r2SCAN+rVV10 predicts that KTi6Nb3Pb3Sn2 (C2/m) has a mass per unit volume of 7.49 g/cm^3, a decomposition energy ΔEd (compound minus competing phases) of 45 meV/atom, an atomization energy per atom of 4.72 eV atom⁻¹ and a DOS(EF) of 0.88 per eV per atom.
r²SCAN predicts that a (010) slab of LiPbB5O10 (P21/c, #14) has a γ_surf of 0.6 J/m2.
RPBE predicts that a (111) slab of YNi4Zn (F-43m, #216) (remark: on the Ni side of (111), nearest to Ni) has a dissociative adsorption barrier of gas-phase N2 (RPBE) of 1.85 eV, a ΔE‡(N2* dissociation, RPBE) of 2.14 eV, a RPBE transition-state energy for N2 dissociation of 1.85 eV and a RPBE dissociative adsorption energy of N2 (adjacent fragments) of -0.88 eV.
learned potential, on a structure that it relaxed and DFT didn't predicts that a (100) slab of Os4TlSb12 (Im-3, #204) (slab: large) has an OH adsorption energy from a machine learning potential (structure relaxed with that potential, not DFT) of -0.11 eV, an OOH adsorption energy from a machine learning potential (structure relaxed with that potential, not DFT) of 3.50 eV and an E_ads(OH) − E_ads(OOH) (MLIP energies, MLIP-relaxed geometry, no DFT relaxation) of -3.60 eV.
vdW-DF-cx predicts that VMo2Si (P42/mmc, #131) has an average volume per atom of 14 Å3/atom.
r²SCAN predicts that hexagonal palladium silicide has a formation enthalpy of -0.7 eV atom⁻¹. Measurements on it find a formation enthalpy of -240 kJ/mol, or -0.828 eV/atom (298 K).
r2SCAN+rVV10 predicts that La3Cu3As4 (I-43d, #220) has a compression modulus of 87 GPa.
r2SCAN+rVV10 predicts that Y3SiTe2 (I4/mmm, #139) has a formation enthalpy of -1.4 eV atom⁻¹.
r²SCAN gives Pt5Si4 (P-3m1, #164) an average volume per atom of 16 Å3/atom.
r²SCAN gives Ni2Zn3Sn2 (P63/mmc, #194) a compression modulus of 97 GPa.
r²SCAN gives Cu2Mg10Zn13Te24 (Pm) an elastic shear modulus of 19 GPa and a Young's modulus of elasticity of 51 GPa.
r²SCAN gives Hf3PbB4 (P-6m2, #187) an average volume per atom of 13 Å3/atom.
r2SCAN+rVV10 gives SrMgTe2 (R-3m) a compression modulus of 43 GPa.
r²SCAN predicts that a (031) slab of HfTaFeCoAs2 (Pmn21, #31) (no spin) (remark: may be polar) has a γ_surf of 2.2 J/m2.
HSE06 gives AuGe7V16O48 (P1, #1) a calculated electronic band gap of 2.3 eV.
r2SCAN+U gives WTeO6 (R-3, #148) a mass per unit volume of 6.96 g/cm^3 and a decomposition energy ΔEd (compound minus competing phases) of 19 meV/atom.
r²SCAN gives KLaNi4Si4 (P4/mmm, #123) an average volume per atom of 18 Å3/atom.
r2SCAN+rVV10 predicts that NaHf8Cu4Si8As4Te2Se2Cl (I4/mmm, #139) has an average volume per atom of 18 Å3/atom.
r²SCAN predicts that Ti2Sn2N (P63/mmc, #194) has a magnetic moment per atom of 0.0 μB per atom.
r2SCAN+rVV10 predicts that CsPrMgTe3 (Cmcm) has an electron DOS mass of 0.76 m₀, a m*_DOS,h of 1.11 m₀, a minimum interband spacing to the next-higher band over near-edge electron states of 0.18 eV, a m*e along the lightest axis of 0.27 m₀, a largest principal value of the conduction-band effective mass tensor of 1.44 m₀ and an energy separation between the CBM and the opposite-spin conduction band edge of 0.00 eV.
HSE06 predicts that ZnIn2SnSb4 (I-42m) has a calculated direct gap Eg^dir of 0.39 eV.
r2SCAN+rVV10 predicts that (H3O)Cd(HCl)BrClF (C2/m, #12) has a mass per unit volume of 3.16 g/cm^3, a decomposition energy ΔEd (compound minus competing phases) of 27 meV/atom and an atomization energy per atom of 3.02 eV atom⁻¹.
r²SCAN gives TlZr4Te5 (P-6m2, #187) a mass per unit volume of 7.56 g/cm^3, a decomposition energy ΔEd (compound minus competing phases) of 25 meV/atom, an atomization energy per atom of 4.56 eV atom⁻¹ and a DOS(EF) of 0.42 per eV per atom.
r2SCAN+rVV10 gives ScSb2 (P4/nmm, #129) a formation enthalpy of -0.6 eV atom⁻¹.
r²SCAN predicts that silicon (Si) (P-31m, #162) has a formation enthalpy of 0.1 eV atom⁻¹.
r²SCAN predicts that a (0001) slab of cesium graphite (CsC8) (P6222, #180) (another cut) has a γ_surf of 0.2 J/m2.
the study of adsorption in HSE06+D4 (starting from r2SCAN's structures) predicts that a (11-20) slab of Zn2TeSe (R3m, #160) has an energy of adsorption of CO from the D4-corrected HSE06 hybrid functional of -0.37 eV.
band alignment in G0W0 (on r2SCAN's bands) predicts that a (010) slab of LaAcN2 (Pmn21, #31) has an ionisation energy of the most stable surface (G₀W₀) of 3.01 eV and a G0W0 electron affinity of 1.47 eV.
r2SCAN+rVV10 predicts that a (10-11) slab of MAX-phase niobium germanium carbide has a γ_surf of 2.5 J/m2.
G0W0@r2SCAN (with r2SCAN's spin-orbit coupling added) predicts that Li2SbAsO6 (R3, #146) has a calculated G0W0+SOC direct band gap of 6.40 eV and a calculated G₀W₀+SOC gap difference Eg(direct) − Eg(fundamental) of 0.21 eV.
r²SCAN predicts that a (103) slab of BaMg2Si2 (I4/mmm, #139) has a γ_surf of 0.7 J/m2.
a learned potential, on a structure that the potential relaxed and DFT didn't gives CsHf9N12 (C2/m, #12) a mean atomic volume of the structure optimised with a machine-learned potential and not with DFT of 15.78 Å3/atom, an energy of formation ΔEf from a machine-learned interatomic potential at the geometry optimized with that potential rather than DFT of -1.640 eV atom⁻¹ and an energy relative to competing phases from a machine-learning potential, on a geometry optimized with the potential but not with DFT of 67 meV/atom.